DFT results

- Cu1 Fr1 Np1 Te3 (space group #11): HSE06 computed energy gap 0.00 eV
- B4 Co4 Y1 (space group #86): r²SCAN theoretical density 6.79 g cm⁻³, cohesive energy (E_coh) 5.75 eV/atom, electronic DOS g(E_F) 0.296 per eV per atom
- Zr3Cu4Si4 (space group Immm): r²SCAN Cu d-band centre (occupied states only) -4.22 eV
- Ba1 O4 Ru2 (space group #11), no spin: r²SCAN volume per atom 14.0 Å³/atom
- zinc-blende MgS: HSE06, on the structure from r2SCANh, of the electrons alone, at long wavelengths HSE06 refractive index 1.935, optical birefringence from the HSE06 hybrid functional 0.000 [measured: MgS (B1, Fm-3m): refractive index 2.271 (at 589 nm)]
- Fe1 Ga5 Lu1 (space group #123), no spin: r²SCAN theoretical density 8.35 g cm⁻³, cohesive energy (E_coh) 3.64 eV/atom, electronic DOS g(E_F) 0.424 per eV per atom
- As1 Cs1 Pb1 (space group #156): r2SCAN+rVV10 net magnetic moment μ 0.00 Bohr magnetons per atom
- As3 Gd3 Sb1 Zr1 (space group #221): r²SCAN formation enthalpy -1.41 eV/atom